DFT results

Crystal & Method & Remark & Result \\
\hline
rock-salt MgO (100)/InSe (0001) (P-6m2) heterojunction & r2SCAN+rVV10 with HSE06 band edges & - & valence band step from InSe to MgO -0.54 eV; conduction band step from InSe to MgO 5.05 eV \\
Au(111) on Y-ended YB2(0001) (aluminium diboride structure) & r2SCAN+rVV10 & - & separation between the metal and substrate slabs 2.53 angstrom \\
SrGe/InP (100) interface & r2SCAN with HSE06 band edges & this method failed its lab check & Schottky barrier height for electrons 0.03 eV; Schottky barrier height for holes 1.30 eV \\
KNbO3–SrZrxSn1−xO3 (x = 0.5) heterointerface grown on SrZr0.5Sn0.5O3(001) & a dielectric-dependent hybrid + SOC & this method failed a lab check: barrier for electrons & conduction band step from KNbO3 to SrZr0.5Sn0.5O3 3.106 eV \\
Sr-doped Au & r²SCAN & - & stacking-fault energy slope -3.983 mJ/m² per at.%; SF energy of the undoped metal 32.428 mJ/m²; excess volume per solute atom 14.754 Å^3 \\
crystalline Ti3MoC4/a-HfSiO4 gate stack, interfacial oxygen 7 nm⁻² & r2SCAN with HSE06 band edges & a learned potential made the glass; doubtful & Schottky barrier height for holes 4.44 eV \\
Tc3Co/a-HfO2 gate stack & r²SCAN & a learned potential made the glass; this method failed a lab check: effective work function on HfO₂ & effective work function of the metal on the dielectric 4.153 eV \\
cubic GaAs (110) deposited on rhombohedral KDyS2 (10-14) & r2SCAN+rVV10 & - & interfacial work of separation 0.54 J m⁻²; shortest interatomic distance across the interface 2.43 angstrom; interface dipole 1.34 eV \\